First-principles data

[HSE06 + one-dimensional multiphonon theory] 4H-CSi (space group P6_3mc), Au(Si), Si(h) site, total magnetization 3 μ_B (q = 0) and 2 μ_B (q = -1) (remark: from an extrapolated curve; other routes probably dominate; such values missed their lab check badly, and real capture can be far faster): electron trapping cross-section at 300 K, direct multiphonon mechanism, trap charge 0 before capture = 2.6e-23 cm², electron trapping cross-section at 150 K, direct multiphonon mechanism, trap charge 0 before capture = 1.2e-23 cm², electron trapping cross-section at 450 K, direct multiphonon mechanism, trap charge 0 before capture = 9e-23 cm², nonradiative electron capture coefficient at 300 K, direct multiphonon emission, for a center initially in charge state 0 = 5.1e-16 cm³/s, local Arrhenius activation energy of the electron-capture cross-section σ_n at about 300 K, trap charge 0 before capture = 0.06 eV
[HSE06 + one-dimensional multiphonon theory] monoclinic HfO2 (space group P21/c), N on O's site next to interstitial H, on the O site with 3 Hf neighbours at a mean 2.08 Å, net spin 0 μB at charge +2 and 1 μB at charge +1 (remark: a lower electronic state was found; one charge is never the lowest (negative U); the carrier changes its orbital on the way; one vibration describes it poorly; the host also self-traps holes; such values missed their lab check badly, and real capture can be far faster): direct multiphonon hole capture cross-section at 300 K, charge state +1 = 2.2e-21 cm², direct multiphonon hole capture cross-section at 150 K, charge state +1 = 3.3e-24 cm², direct multiphonon hole capture cross-section at 450 K, charge state +1 = 4.8e-20 cm², direct multiphonon rate coefficient for hole capture at T = 300 K into the defect with initial charge q = +1 = 1.5e-14 cm³/s, E_a(σ_p) near 300 K, q = +1 before capture = 0.22 eV